DFT results

When LaSc<sub>2</sub>S<sub>3</sub> (space group P-3m1) is calculated with PET-OMat-S (machine-learned potential), the heat of formation is -1.9 eV/atom.